First-principles data

| compound | space group | system | functional | remark | result |
|---|---|---|---|---|---|
| beta-gallium oxide | - | Bi atom occupying a Ga lattice site, Ga(oct) site, charge state 0, [defect] = 1 × 10²⁰ cm⁻³ | HSE06 (partly with r2SCAN force constants) + T-matrix and Boltzmann transport | the same calculation in r2SCAN missed its lab check | mean phonon-defect scattering rate from the force-constant change alone (1.5 THz) 4.5 ns⁻¹; mean phonon-defect scattering rate from the force-constant change alone (2 THz) 64 ns⁻¹; mean phonon-defect scattering rate from the force-constant change alone (3 THz) 64 ns⁻¹; mean phonon-defect scattering rate from the force-constant change alone (4 THz) 91 ns⁻¹; mean phonon-defect scattering rate from the force-constant change alone (6 THz) 69 ns⁻¹ |
| ZnInGaO4 | R3m | Fe on Zn's site, ordered model, charge +1, 5 unpaired electrons, no free-carrier scattering, 1e20 defects/cm³ | HSE06 (partly with r2SCAN force constants) + T-matrix and Boltzmann transport | the same calculation in r2SCAN missed its lab check on dopants that give free carriers; the defect's scattering is probably a little low; leaves out scattering by the defect's spin or reorientation; the real, disordered material conducts heat much less well | mean phonon-defect scattering rate from the force-constant change alone (0.5 THz) 0.0022 ns⁻¹; mean phonon-defect scattering rate from the force-constant change alone (1.5 THz) 0.37 ns⁻¹ |
| wurtzite indium nitride | - | As atom occupying a N lattice site, with 1 × 10²⁰ cm⁻³ of charge-neutral defects | HSE06 (partly with r2SCAN force constants) + T-matrix and Boltzmann transport | the same calculation in r2SCAN missed its lab check | mean phonon-defect scattering rate from the force-constant change alone (0.5 THz) 0.012 ns⁻¹; mean phonon-defect scattering rate from the force-constant change alone (1 THz) 0.28 ns⁻¹; mean phonon-defect scattering rate from the force-constant change alone (1.5 THz) 2.9 ns⁻¹; mean phonon-defect scattering rate from the force-constant change alone (2 THz) 33 ns⁻¹; mean phonon-defect scattering rate from the force-constant change alone (3 THz) 54 ns⁻¹; mean phonon-defect scattering rate from the force-constant change alone (4 THz) 45 ns⁻¹ |
| β-silicon nitride | - | Au at an interstitial site, charge state +1, free-carrier scattering neglected, defect concentration 1 × 10²⁰ cm⁻³ | PBEsol (partly with r2SCAN force constants) + T-matrix and Boltzmann transport | the same calculation in r2SCAN missed its lab check on dopants that give free carriers; the defect's scattering is probably a little low; this method makes the pure crystal's conductivity far too high | mean phonon-defect scattering rate from the force-constant change alone (2 THz) 0.78 ns⁻¹; mean phonon-defect scattering rate from the force-constant change alone (3 THz) 11 ns⁻¹; mean phonon-defect scattering rate from the force-constant change alone (4 THz) 6.8 ns⁻¹; mean phonon-defect scattering rate from the force-constant change alone (6 THz) 19 ns⁻¹; mean phonon-defect scattering rate from the force-constant change alone (8 THz) 21 ns⁻¹; mean phonon-defect scattering rate from the force-constant change alone (12 THz) 41 ns⁻¹ |
| cubic boron nitride | - | Fe at an interstitial site, defect charge -1, spin moment 1 μB, 1×10²⁰ defects per cm³, phonon-electron scattering not included | PBEsol (partly with r2SCAN force constants) + T-matrix and Boltzmann transport | the same calculation in r2SCAN missed its lab check on dopants that give free carriers; the defect's scattering is probably a little low; leaves out scattering by the defect's spin or reorientation; from a small supercell, whose images affect the defect strongly; sensitive to a small gap between the defect's levels | mean phonon-defect scattering rate from the force-constant change alone (3 THz) 1.9 ns⁻¹; mean phonon-defect scattering rate from the force-constant change alone (4 THz) 9.2 ns⁻¹; mean phonon-defect scattering rate from the force-constant change alone (6 THz) 310 ns⁻¹; mean phonon-defect scattering rate from the force-constant change alone (8 THz) 240 ns⁻¹; mean phonon-defect scattering rate from the force-constant change alone (12 THz) 220 ns⁻¹; mean phonon-defect scattering rate from the force-constant change alone (16 THz) 210 ns⁻¹ |
| zincite (zinc oxide) | - | Mn atom occupying a Zn lattice site, defect conc. 1E20/cm³, zero charge, 5 unpaired e⁻ | PBEsol (partly with r2SCAN force constants) + T-matrix and Boltzmann transport | the same calculation in r2SCAN missed its lab check; leaves out scattering by the defect's spin or reorientation | mean phonon-defect scattering rate from the force-constant change alone (1.5 THz) 0.92 ns⁻¹; mean phonon-defect scattering rate from the force-constant change alone (2 THz) 4.7 ns⁻¹; mean phonon-defect scattering rate from the force-constant change alone (3 THz) 24 ns⁻¹; mean phonon-defect scattering rate from the force-constant change alone (4 THz) 19 ns⁻¹ |
| cubic gallium arsenide | - | Ta atom occupying a Ga lattice site, charge state +2, free-carrier scattering neglected, defect concentration 1 × 10²⁰ cm⁻³ | PBEsol (partly with r2SCAN force constants) + T-matrix and Boltzmann transport | the same calculation in r2SCAN missed its lab check on dopants that give free carriers; the defect's scattering is probably a little low; from a small supercell, whose images affect the defect strongly | mean phonon-defect scattering rate from the force-constant change alone (0.5 THz) 0.10 ns⁻¹; mean phonon-defect scattering rate from the force-constant change alone (1 THz) 2.5 ns⁻¹; mean phonon-defect scattering rate from the force-constant change alone (1.5 THz) 28 ns⁻¹; mean phonon-defect scattering rate from the force-constant change alone (2 THz) 62 ns⁻¹; mean phonon-defect scattering rate from the force-constant change alone (3 THz) 48 ns⁻¹; mean phonon-defect scattering rate from the force-constant change alone (4 THz) 61 ns⁻¹ |
| AlSb | F-43m | W on Al's site, charge +1, 2 unpaired electrons, no free-carrier scattering, 1e20 defects/cm³ | r2SCAN + T-matrix and Boltzmann transport | this method missed its lab check on dopants that give free carriers; the defect's scattering is probably a little low; leaves out scattering by the defect's spin or reorientation | mean phonon-defect scattering rate from the force-constant change alone (0.5 THz) 0.039 ns⁻¹; mean phonon-defect scattering rate from the force-constant change alone (1 THz) 0.68 ns⁻¹; mean phonon-defect scattering rate from the force-constant change alone (1.5 THz) 5.5 ns⁻¹; mean phonon-defect scattering rate from the force-constant change alone (2 THz) 17 ns⁻¹; mean phonon-defect scattering rate from the force-constant change alone (3 THz) 34 ns⁻¹ |
| 4H-silicon carbide | No. 186 | Fe atom occupying a Si lattice site, 4H phase, 1×10²⁰ defects/cm³ on Si h sites, +2 charge state, spin moment 2 μB each, excluding scattering by free carriers | HSE06 (partly with r2SCAN force constants) + T-matrix and Boltzmann transport | the same calculation in r2SCAN missed its lab check on dopants that give free carriers; the defect's scattering is probably a little low; leaves out scattering by the defect's spin or reorientation; from a small supercell, whose images affect the defect strongly | mean phonon-defect scattering rate from the force-constant change alone (2 THz) 0.17 ns⁻¹; mean phonon-defect scattering rate from the force-constant change alone (3 THz) 0.84 ns⁻¹; mean phonon-defect scattering rate from the force-constant change alone (4 THz) 2.6 ns⁻¹; mean phonon-defect scattering rate from the force-constant change alone (6 THz) 14 ns⁻¹; mean phonon-defect scattering rate from the force-constant change alone (8 THz) 80 ns⁻¹; mean phonon-defect scattering rate from the force-constant change alone (12 THz) 75 ns⁻¹ |
| tetragonal rutile tin dioxide | - | Se atom occupying an O lattice site, charge q = 0, with off-site relaxation of Se, n_def = 1×10²⁰ cm⁻³ | r2SCAN + T-matrix and Boltzmann transport | this method missed its lab check | mean phonon-defect scattering rate from the force-constant change alone (1.5 THz) 1.3 ns⁻¹; mean phonon-defect scattering rate from the force-constant change alone (2 THz) 5.8 ns⁻¹; mean phonon-defect scattering rate from the force-constant change alone (3 THz) 82 ns⁻¹; mean phonon-defect scattering rate from the force-constant change alone (4 THz) 71 ns⁻¹; mean phonon-defect scattering rate from the force-constant change alone (6 THz) 80 ns⁻¹; mean phonon-defect scattering rate from the force-constant change alone (8 THz) 120 ns⁻¹ |
| zincblende boron arsenide | - | Mo at an interstitial site, with 1 × 10²⁰ cm⁻³ of charge-neutral defects | PBEsol (partly with r2SCAN force constants) + T-matrix and Boltzmann transport | the same calculation in r2SCAN missed its lab check; from a small supercell, whose images affect the defect strongly; the force constants are rough | mean phonon-defect scattering rate from the force-constant change alone (1.5 THz) 1.4 ns⁻¹; mean phonon-defect scattering rate from the force-constant change alone (2 THz) 6.6 ns⁻¹; mean phonon-defect scattering rate from the force-constant change alone (3 THz) 200 ns⁻¹; mean phonon-defect scattering rate from the force-constant change alone (4 THz) 140 ns⁻¹; mean phonon-defect scattering rate from the force-constant change alone (6 THz) 140 ns⁻¹; mean phonon-defect scattering rate from the force-constant change alone (8 THz) 100 ns⁻¹ |
| wurtzite gallium nitride | - | B atom occupying a N lattice site, defect charge -1, spin moment 1 μB, 1×10²⁰ defects per cm³, phonon-electron scattering not included | r2SCAN + T-matrix and Boltzmann transport | this method missed its lab check on dopants that give free carriers; the defect's scattering is probably a little low; leaves out scattering by the defect's spin or reorientation; the change in the bonds probably reaches beyond the atoms calculated | mean phonon-defect scattering rate from the force-constant change alone (1 THz) 0.45 ns⁻¹; mean phonon-defect scattering rate from the force-constant change alone (1.5 THz) 2.5 ns⁻¹; mean phonon-defect scattering rate from the force-constant change alone (2 THz) 9.1 ns⁻¹; mean phonon-defect scattering rate from the force-constant change alone (3 THz) 61 ns⁻¹; mean phonon-defect scattering rate from the force-constant change alone (4 THz) 72 ns⁻¹; mean phonon-defect scattering rate from the force-constant change alone (6 THz) 41 ns⁻¹ |